Simulation summary

Within HSE06 hybrid DFT, NbAu2 (space group Cmcm) (remark: doubtful: it includes the strain energy of another functional's geometry) is found to have an E$_{form}$ of -0.1 eV per atom.
CdPbSTe (space group Pmm2) was studied in DFT (PBEsol), where its B$_0$ equals 34 GPa.
ZrNbAs (space group I4/mmm) (under biaxial strain of +1.6% in the (001) plane) was studied in r2SCAN meta-GGA, where its lowest optical-branch frequency at the BZ center (negative for an imaginary mode) equals 106.6 cm-1.
Within DFT (PBEsol), ZrTi$_3$N$_2$S$_2$ (space group P3m1) is found to have an E$_{form}$ of -1.8 eV per atom.
Mg$_3$CdSe$_2$Te$_2$ (space group R3m) was studied in PET-MAD-S 1.6 (machine-learned potential), where its B$_0$ equals 41 GPa.
Within DFT (PBEsol), ScZrCo$_2$ (space group Cmmm) (remark: doubtful: two programs disagree under PBEsol) is found to have a magnetic moment of 0.2 Bohr magnetons per atom.
SrCdZnSi2 (space group I-4m2) was studied in HSE06 hybrid DFT, where its E$_{form}$ equals -0.2 eV per atom.
Within r²SCAN+D3(BJ), BTe (space group R-3m) is found to have a density of 5.562 g/cm³, a mean distance to the closest neighbouring atom of 1.988 Å, a length of lattice vector a of 3.567 Å, a cell parameter along the c axis of 22.50 Å and an average distance from the Te site to its 3 nearest neighbors of 2.300 Å.
Within DD-r²SCANH+SOC, BaCaCdS$_3$ (space group Cmcm) is found to have a theoretical energy gap of 3.9 eV.
Within r²SCAN+rVV10, CaScCo$_2$Pb$_2$ (space group P-3m1) is found to have a DOS near E$_F$ (about ±0.2 eV) of 0.672 states/eV per atom.
Ga3InS6 (space group R3) was studied in DFT (PBEsol) (remark: doubtful), where its ε(0) equals 25.
Within PBEsol+U, Tl$_2$CdZnF$_6$ (space group P4/mmm) is found to have a mean atomic volume of 15 A^3/atom.